PET-OMAD-S (machine-learned potential) gives Cu5Au4Zn3 (space group P321) a VRH shear modulus G of 31.27 GPa, an isotropic Young's modulus in the Voigt–Reuss–Hill (VRH) scheme of 87.72 GPa, a maximum phonon frequency at Γ (simulation cell) of 218.2 cm⁻¹, a ΔH$_{mix}$ relative to Cu$_3$Zn (P$\bar{6}$m2) and Au$_3$Zn (P$\bar{6}$m2) of -3.589 meV atom⁻¹, a polycrystalline Poisson's ratio ν (Hill average) of 0.403 and a polycrystalline longitudinal elastic wave velocity v$_l$ of 3.865 km/s.
GGA-PBEsol predicts that the (10-10) surface of WN (space group P63mc) (10.0 Å film) has a mean distance to the closest neighbouring atom of 1.986 angstrom, an extent of the slab's atomic coordinates along the surface normal of 8.693 angstrom and a shortest interatomic contact of 1.952 angstrom.